Simulation summary

r²SCAN+rVV10 gives Ta in an interstitial position in As2 Se3 (#12) a distance from the Ta atom to its nearest neighbour, Se (charge +4) of 2.48 Å.